Compound & System & Method & Remark & Spin-up specific resistance [fΩ m²] & RA_↓ [fΩ m²] \\
\hline
Mn at the (10-13)[1-210] symmetric tilt boundary in hexagonal close-packed Ru & on Ru sites, solute coverage 1.5 atoms/nm² & PBEsol + Landauer transport & the same calculation in r2SCAN missed its lab check on pure metals' clean boundaries; the functionals differ widely on the added resistance; what a magnetic solute adds depends strongly on the functional; may not be converged & 0.669 & 0.701 \\
Σ3 (111) symmetric tilt grain boundary about the [1-10] axis in CsCl-type NiAl, with Mn substituting for Al & 1.76 solute atoms/nm² & LDA + Landauer transport & the same calculation in r2SCAN missed its lab check on pure metals' clean boundaries; what a magnetic solute adds depends strongly on the functional; may not be converged & 1.42 & 1.96 \\
Co at the [1-10]-tilt Σ11 (113) symmetric grain boundary in fcc Cu & on Cu sites, solute coverage 4.72 atoms/nm² & r2SCAN + Landauer transport & this method missed its lab check on pure metals' clean boundaries; the solute hardly binds there; the solute's site lies off the boundary plane; the functionals differ widely on the added resistance; what a magnetic solute adds depends strongly on the functional; may not be converged & 0.137 & 0.436 \\
Mn substituting for Al at the Σ3 (111)[1-10] symmetric tilt grain boundary in CsCl-type RuAl & 6.49 solute atoms per nm² & PBEsol + Landauer transport & the same calculation in r2SCAN missed its lab check on pure metals' clean boundaries; the solute hardly binds there; the solute's site lies off the boundary plane; what a magnetic solute adds depends strongly on the functional; may not be converged & 4.18 & 3.18 \\
Mn at the Σ5 (210)[001] symmetric tilt grain boundary in fcc Rh & substituting for Rh, 3.1 solute atoms per nm² & LDA + Landauer transport & the same calculation in r2SCAN missed its lab check on pure metals' clean boundaries; what a magnetic solute adds depends strongly on the functional; may not be converged & 0.759 & 0.885 \\
Σ5 (210)[001] symmetric tilt grain boundary in fluorite CoSi2 & - & r2SCAN + Landauer transport & this method missed its lab check on pure metals' clean boundaries; a lower structure may exist & 9.02 & 9.60 \\